First-principles data

amorphous In-Ga-Zn oxide (In:Ga:Zn = 1:3:6), O atom (neighbours Zn at 1.88 Å (which has 4 O), Zn at 2.00 Å (5 O), Zn at 2.05 Å (4 O), In at 2.16 Å (6 O)), defect-free, quenched sample 4, rearranged to a lower form, 1 eV broadening, energy scale calibrated to ZnO's measured peak
functional: LAK with a full core hole on r2SCAN geometries
remark: not checked against measurements; a learned potential made the glass
O K-edge XAS peak cross-section (1st of 4 peaks): 0.98 Mb
maximum cross-section σ_max of O K-edge absorption peak 2 of 4: 0.87 Mb
O K-edge absorption cross section at the 3rd of 4 peaks: 0.50 Mb
O K-edge absorption cross section at the 4th of 4 peaks: 0.42 Mb

amorphous MoO3 with 4.1 OH/nm² (model of the native oxide on Mo), MoO2Cl2 adsorbed, at a gas pressure of 10 Pa, in a 1.46 nm² simulation cell
functional: transition-state theory on r2SCAN+rVV10
remark: not checked against measurements; one patch of a glass that a learned potential made
lg θ_eq for molecular adsorption at 250 °C, with no reactions considered: -5.4

the reactant complex of the gas-phase oxidative addition CuCl + H2O → CuH(OH)Cl, singlet
functional: PW6B95-D3(BJ)//ωB97X-D3(BJ)
remark: not checked against measurements
enthalpy minus the summed enthalpies of the isolated reactants, all at 298 K: -102.8 kJ/mol

freestanding HfO2 membrane with (101) faces and 8 cation layers, derived from the polar oIII polymorph (Pca2_1), polar axis ∥ c, biaxial strain ε = +1.5%, 1 × (OH⁻ on the +P face, H⁺ on the −P face) added per 37 Å² surface cell
functional: r2SCAN+rVV10
remark: not checked against measurements
(d_7,8 − d_bulk)/d_bulk for cation planes numbered from the +P face: -12.0 %

C2H4* → CH2CH* + H* on N/Ti-terminated TiN(100)
functional: optB88-vdW//rev-vdW-DF2
remark: not checked against measurements
ΔE_rxn (species adsorbed separately): 0.91 eV

amorphous MgSiO3, reaction Si-O + HF → Si-F + H-O of one molecule with one Si-O bond, at the bond with the lowest transition state found
functional: r2SCAN on r2SCAN+rVV10 geometries
remark: barely checked against measurements; a learned potential made the glass; probably about 0.2 eV too low, to judge by coupled cluster on molecules; the search is unsure in glasses with a metal; the molecule may have easier ways to react; the attacked bond doesn't fully break; includes the molecule's move from another atom, where it may react more easily
barrier to reaction from the molecule's energetically most favourable state beside the bond: 0.79 eV

regular Si-Si bond near the SiO2/Si(001) interface, 0.2 Å into the amorphous SiO2 from interface 2, total charge 0, reaction: Si-Si + H2 → Si-H + H-Si
functional: DFT-HSE06
remark: one path at one site in one model; not checked against measurements
reaction energy: 0.28 eV

dried amorphous SiO2, with strained, exposed Si and 1.4 free OH per nm², C atom (bonded to 3 H and Si; C-Si 1.85 Å) of intact adsorbed SiMe3(NMe2), coverage 0.69 per nm²
functional: HSE06 ΔSCF on r2SCAN+rVV10 geometries
remark: its lab check passed, but had no case like this; one small patch, and a learned potential made the glass; the surface is metastable, as it has a lower form
C 1s BE (vs. E_vac of the adsorbate-free surface, one-point calibration to experiment): 289.87 eV

the gas-phase reaction Si(NEtMe)4 + HF → SiF(NEtMe)3 + HNEtMe
functional: ωB97M-V//PBE0-D3(BJ)
remark: not checked against measurements
reaction enthalpy change, ΔH_rxn (298 K): -90.0 kJ/mol
Gibbs energy change on reaction at 298 K and 1 bar: -105 kJ/mol
Gibbs energy change on reaction at 500 K and 1 bar: -115 kJ/mol
Gibbs energy change on reaction at 700 K and 1 bar: -125 kJ/mol

interstitial H at the L1_2 Al3Sc Σ5 (210)[001] symmetric tilt grain boundary, solute coverage 0.89 atoms/nm²
functional: r2SCAN + Landauer transport
remark: this method missed its lab check on pure metals' clean boundaries; may not be converged
impurity-induced excess boundary resistance (resistance × area): 0.11 fΩ m²
RA product: 1.64 fΩ m²
⟨R⟩, average electron reflection probability: 48.6 %
Landauer G/A: 0.2960 ×10¹⁵ S/m²

pristine Co(0001), reaction [C5H7O2]* + HfCl4 → Cl* + [C5H7O2]HfCl3* at a full inhibitor layer of acetylacetone (enol) (bound by Hacac → C5H7O2* + ½ H2; 2.7 per nm²), less one molecule per cell,, 1.47 nm² supercell
functional: rev-vdW-DF2//r2SCAN+rVV10
remark: not checked against measurements
reaction energy from the separated reactants to the adsorbed products: -1.81 eV

gaseous 2-C4F8, name: (E)-octafluoro-2-butene
functional: binary-encounter-Bethe (BEB) theory on Hartree-Fock orbitals with an ωB97M-V threshold
remark: not checked against measurements
Maxwellian-averaged ionization rate coefficient at an electron temperature of 2 eV: 4.1e-17 m³/s
Maxwellian-averaged ionization rate coefficient at an electron temperature of 3 eV: 4.7e-16 m³/s
Maxwellian-averaged ionization rate coefficient at an electron temperature of 5 eV: 4.8e-15 m³/s
Maxwellian-averaged ionization rate coefficient at an electron temperature of 10 eV: 4.1e-14 m³/s

the second transition state in the aqueous cleavage of the Si-P bond of SiH2(OH)-PH2 (a cluster model of phosphorus-doped silicon) by HF2⁻, 3 further explicit waters, etchant at 1 mol/L, associative path; at this point: Si-P breaks and H transfer
functional: ωB97M-V/SMD//B3LYP-D4
WBI of the Si–P bond to the leaving group: 0.53
IAO atomic charge at the Si centre: 1.25 e
intrinsic atomic orbital (IAO) charge of the departing phosphorus: -0.20 e

amorphous In-Ga-Zn oxide (In:Ga:Zn = 4:2:3), In atom (bonded to 5 O; to 6 O without the defect; 2.90 Å from the defect) at an O vacancy holding two H (charge +2; as one H on metal and a hydroxyl; the missing O was bonded to 3 In and 1 Zn; nearest metals In at 2.0 Å, Zn at 2.1 Å, In at 2.3 Å, In at 2.7 Å and Ga at 3.1 Å)
functional: HSE06 on r2SCAN geometries
remark: such values missed their lab check, which had only other elements; a learned potential made the glass
quadrupole coupling constant C_Q of ¹¹⁵In: 228 MHz

HfO2 in the antipolar Pbca structure, dual-substituted on the cation sublattice with 12.5% Lu and 12.5% Ta, σ = 0, single SQS configuration, Hf24Lu4Ta4O64
functional: DFT (LDA)
remark: not checked against measurements
shortest pseudocubic lattice parameter: 4.954 Å
intermediate edge length of the pseudocubic cell: 5.010 Å
longest pseudocubic lattice parameter: 5.178 Å

AlClF2* → AlClF* + F* on Al/Ir-terminated IrAl(110)
functional: harmonic transition-state theory on optB88-vdW//rev-vdW-DF2
remark: the same calculation in rev-vdW-DF2 missed its lab check on barriers
200 °C forward rate constant, log10(k/s⁻¹): 5.4
300 °C forward rate constant, log10(k/s⁻¹): 6.8
400 °C forward rate constant, log10(k/s⁻¹): 7.7
log10 of the backward rate constant in site⁻¹ s⁻¹ at 300 °C and unit coverages: 11.6
log10 of the reactive uptake coefficient per gas-surface collision at T = 300 °C: 0.0